When Li2LaIrH8 in P-3 is calculated with r2SCAN shifted to the HSE06 gap, the real part of the refractive index at 589 nm with the electric field perpendicular to c is 2.32 and the real part of the refractive index for E ∥ c at 589 nm is 2.39. When HfPtZn2 in F-43m is calculated with r²SCAN, the σ_abs/V for a small spherical nanoparticle in water at λ = 400–700 nm is 15 μm²/μm³ and the σ_abs/V for a small spherical nanoparticle in water at λ = 700–1350 nm is 2.9 μm²/μm³. We ran r²SCAN on UWC₂ in Pnma and found that its U spin moment magnitude (with SOC) is 0.79 μ_B. When Mg₃ZrTi₂N₆ in C2/m is calculated with HSE06, the calculated VBM–CBM gap is 1.51 eV. When Cs₂LiIr(CN)₆ in Fm3̄m is calculated with r²SCAN, the B_0 is 28 GPa. When Mn₂TeSe₂ in Immm is calculated with r²SCAN, the average imaginary part of the interband relative permittivity (800–2500 nm) is 21. When SrRhPtGa2 in P4/nmm is calculated with r²SCAN, the second-order elastic constant C11 is 151 GPa, the second-order elastic constant C12 is 77.2 GPa, the second-order elastic constant C13 is 88.7 GPa, the second-order elastic constant C33 is 144 GPa, the second-order elastic constant C44 is 36.9 GPa and the second-order elastic constant C66 is 36.2 GPa. When Rb₄ZrS₄ in P4₂/nmc is calculated with r2SCAN + SOC, the r2SCAN band gap with spin-orbit coupling is 3.66 eV.